Calculated properties

At the PBEsol on r2SCAN geometries level, a recoiling Si atom in Si2N2O (sinoite structure, axes c < b < a, bonded to 3 N and 1 O, 200-atom cell at 0 K, kicked along [-1 -0.34 0.94], 36° from pointing at a bonded neighbour, on a line that passes 0.9 Å from the N atom 3.8 Å ahead, one trajectory after a recoil of 32.6 eV) (remark: not checked against measurements; run without spin, though a magnetic state lies lower) shows a stored defect energy after relaxation of 14.61 eV.

At the RPBE//rev-vdW-DF2 level, the surface reaction AlH(CH3)2* → Al(CH3)2* + H* over NiAl(110) (Al/Ni termination) at a Me-amd coverage of 3.0 per nm² (1.64 nm² cell, Me-amd: N,N'-dimethylacetamidinate) (remark: the top lies below the separated reactants or products) shows a reverse activation energy relative to the separately adsorbed products of 0.79 eV and an E_TS relative to the gas-phase reactant of 1.46 eV.

At the hybrid DFT (HSE06) level, the complex formed by fluorine replacing oxygen and magnesium replacing aluminum in theta-Al2O3 (charge +1, spin 1/2, on the O site with 3 Al at a mean 1.83 Å and the Al site with 6 O at a mean 1.93 Å, about C1 symmetry, nucleus: O with 3 Al at 1.77 to 1.87 Å, 2.63 Å from the atom with the most spin) (remark: HSE06, which gave the structure, may spread the hole too far) shows a PAW-sphere p spin population of the atom of 0.052 electrons.

At the r2SCAN ΔSCF on r2SCAN+rVV10 geometries level, a C atom (in C3H7O; bonded to H, O and 2 C) of reacted Ti(OiPr)4 (split into C9H21O3Ti (on Mo and O) and C3H7O (on Mo)) on Mo(110)-(2×1)-O (θ = 1/2, 3-fold hollow sites) (coverage 0.55 per nm²) (remark: its lab check passed, but had no case like this; other products may be lower) shows a C 1s binding energy (referenced to the Fermi level, calibrated to one measured line) of 286.18 eV.

At the ωB97M-V//ωB97X-D3(BJ) level, the gas-phase dissociation GaMe2(dmae)⁺ → GaMe2 + dmae⁺ (rearranged) (dmae: 2-dimethylaminoethoxo) (remark: not checked against measurements) shows an energy of dissociation at 0 K of 1.42 eV.

At the r2SCAN ΔSCF on r2SCAN+rVV10 geometries level, an N atom (in C8H26HfN4; bonded to H, 2 C and Hf) of reacted Hf(NMe2)4 (turned into C8H26HfN4 (with H2 from the slab, on O)) on hydroxylated m-ZrO2(001) at a bridging OH coverage of 7.5 nm⁻² (coverage 0.93 per nm²) (remark: not checked against measurements; other products may be lower) shows a core-level shift (CLS) of N 1s referenced to the N atom with 2 C and one Hf as nearest neighbors in an isolated Hf(NMe2)4 molecule of 2.32 eV, an initial-state N 1s binding energy shift (vs. N bound to 2 C and Hf in gaseous TDMAH) of 2.86 eV and a core-hole screening contribution to the N 1s core-level shift with respect to N bound to 2 C and Hf in gas-phase TDMAH of -0.54 eV.

According to DFT (r2SCAN), an O atom (bonded to 3 In; 2.58 Å from the defect) at an O vacancy with one H 4.0 Å away (charge -1; as H on metal; the missing O was bonded to 1 In, 1 Ga and 1 Zn; the metals nearest to the vacant site are Ga at 1.4 Å, In at 1.7 Å, Zn at 2.2 Å, Zn at 3.3 Å and In at 3.5 Å) in glassy InGaZnO4 (remark: not checked against measurements; a learned potential made the glass; metals trap two of the electrons, and in HSE06 such forms are almost never as stable as charge +1; without the cell's charged background, about 0.2 eV higher per unit of positive charge; with the core hole its sign may differ) has an initial-state contribution to the O 1s binding energy shift from the average over O atoms in the defect-free film of -0.39 eV and a defect-induced initial-state shift in the O 1s binding energy of the same atom of -0.19 eV.

According to PBE0-D3(BJ)/SMD//B3LYP-D4, the NH3-assisted SiH(OH)2-NHSiH3 + H2O reaction (aqueous Si–N cleavage, silicon nitride cluster model) (3 further explicit waters, etchant at 1 mol/L, associative path) (remark: this method missed its lab check) has a G(reactant complex) − G(separated reactants) at 25 °C of 11.4 kJ mol⁻¹, a Gibbs free energy of the first transition state (Si-O bond formation and H transfer) relative to the separated reactants at 25 °C of 48.6 kJ mol⁻¹, a Gibbs free energy of the first intermediate (adduct) relative to the separated reactants at 25 °C of 41.2 kJ mol⁻¹, a ΔG of TS2 vs. separated reactants (H transfer, 25 °C) of 50.2 kJ mol⁻¹, a ΔG(IM2) relative to isolated reactants (adduct, T = 25 °C) of 24.9 kJ mol⁻¹ and a product-complex free energy at 25 °C, referenced to the free reactants of -18.6 kJ mol⁻¹.

According to r2SCAN+rVV10, a w-Al0.75Y0.25N(0001) capacitor (Ni(111) electrodes, shorted, V = 0) (8 cation planes thick, ordered alloy with zigzag chains of the rarer cation, fcc Ni strained to fit the film, abrupt single-domain model, planes counted from the interface that the polarization points away from) (remark: not checked against measurements) has a mean cation Bader charge q_Bader in cation plane 1 of 2.27 e, a mean cation Bader charge q_Bader in cation plane 2 of 2.28 e, a mean cation Bader charge q_Bader in cation plane 3 of 2.28 e, a mean cation Bader charge q_Bader in cation plane 4 of 2.28 e, a mean cation Bader charge q_Bader in cation plane 5 of 2.28 e and a mean cation Bader charge q_Bader in cation plane 6 of 2.28 e.

According to optB88-vdW//rev-vdW-DF2, the reaction Hf(NH2)Cp2Cl2* → Hf(HCl)Cp2(NH)Cl* on Hf/N-terminated HfN(100) (remark: this method puts whole depositions too far uphill; an adsorbate's ring lies on the surface, and has nearly left its metal) has a reaction energy E_rxn, non-interacting separate adsorbates of 1.54 eV.

At the r2SCAN ΔSCF on r2SCAN+rVV10 geometries level, a C atom (in C5H5MgO3; bonded to H and 2 C; C-C 1.34 to 1.49 Å) of the adsorbed product of the step O-Mg(C5H5)* + O3 → O-Mg(C5H5O3)* (earlier: MgCp2 binds at O-H and loses Cp as CpH) on hydroxylated α-cristobalite SiO2(101) (single silanols, 4.9 OH/nm²) (coverage 0.61 per nm²) (remark: its lab check passed, but had no case like this; the product may have lower forms) shows a binding energy E_b of the carbon 1s level with respect to the vacuum level of the surface without adsorbates (calibrated to one measured line) of 288.58 eV.

According to r2SCAN + one-dimensional multiphonon theory with HSE06 coupling, a tin vacancy in rutile SnO2 (net spin 1 μB at charge -1 and 2 μB at charge -2, in a metastable form at charge -1) (remark: may be a broken-symmetry spin state; one charge is never the lowest (negative U); from an extrapolated curve; other routes probably dominate; such values missed their lab check badly, and real capture can be far faster) has a hole capture cross-section σ_p at room temperature via direct multiphonon emission, defect charge q = -2 before capture of 2e-16 cm².